1. ordered Al0.4Sc0.6N in C2/m: DFT (r2SCAN) electron band mass 0.35 m0
2. MgCd4ZnS6 in P3m1: GLLB-SC electron band mass 0.20 m0
3. ordered Al0.5In1.5SiS in C2: mBEEF electron band mass 0.13 m0
4. In2Ga2AsSb2P in Pm: hybrid DFT (HSE06) (remark: doubtful: the gap is so narrow that the bands may be inverted) electron band mass 0.04 m0
5. CdZn5S4Te2 in P3m1: DFT (r2SCAN) electron band mass 0.17 m0
6. YSc4InN6 in P-3m1: DFT (PBEsol) (remark: doubtful: the gap is so narrow that the bands may be inverted) electron band mass 0.31 m0
7. In7P6As in R3m: DFT (PBEsol) (remark: doubtful: the gap is so narrow that the bands may be inverted) electron band mass 0.03 m0
8. ordered Rb0.75Na0.25I in Cmmm: TASK electron band mass 0.38 m0
9. LiNbSeO6 in R3: DFT (r2SCAN) electron band mass 0.71 m0
10. YVS4 in I41/amd: DFT-LDA electron band mass 0.45 m0
11. KCaI2Br in P1: DFT (r2SCAN) electron band mass 0.35 m0
12. LuCuO2 in P63/mmc: r2SCAN+D3(BJ)-ATM electron band mass 0.68 m0
13. Hg2ZnSe2Te in I-4m2: hybrid DFT (HSE06) electron band mass 0.03 m0
14. Cd2MgZn3S2Se4 in P1: DFT (PBEsol) electron band mass 0.12 m0
15. Hg2SiS4 in I-42m: r2SCAN+SOC electron band mass 0.21 m0
16. CaMgPCl in R-3m: rVV10 electron band mass 0.45 m0
17. ScAlO3 in P21/m: DFT-LDA electron band mass 2.11 m0
18. ordered Mg2Si0.5Ge0.5O4 in F-43m: MGGAC electron band mass 0.39 m0
19. Cd2HgSe2S in Cm: DFT (r2SCAN) electron band mass 0.06 m0
20. LuInOSe2 in P4/nmm: mTASK electron band mass 1.89 m0
21. ZnTl2SiP4 in I-42m: DFT (r2SCAN) (remark: doubtful) electron band mass 0.13 m0
22. Rb3BiF6 in R3: DFT (PBEsol) electron band mass 1.56 m0
23. B4NP2As in R3m: mBJ electron band mass 0.35 m0
24. ordered Rb0.5Na0.5Br in R-3m: DFT-LDA electron band mass 0.31 m0
25. CuNbVO6 in P1: DFT (PBEsol) (remark: doubtful) electron band mass 3.98 m0
26. ordered Sc1.5Al1.5NO3 in C2/m: r2SCAN+D3(BJ)-ATM electron band mass 0.88 m0
27. RbKAuP in P21/m: DFT (r2SCAN) electron band mass 0.33 m0
28. Ca3SeC3 in P-6m2: DFT (PBEsol) electron band mass 1.16 m0
29. LiLa2TaS4O2 in P1: vdW-DF2 electron band mass 1.13 m0
30. Cs2Ag2TiS4 in C222: DFT-LDA electron band mass 0.62 m0
31. CsTlO2 in R-3m: DFT (PBEsol) electron band mass 0.28 m0
32. CuHg2AlSe4 in I-42m: HISS electron band mass 0.11 m0